Calculated properties

## hexagonal diamond elemental silicon, +2.25% shear strain between [0001] and [1-100]
HSE06 hybrid DFT results
remark: doubtful
electron effective mass: 0.27 m_e
expt.: unstrained Si (phase not stated): electron mass 0.19 m_e (lowest value of the anisotropic mass)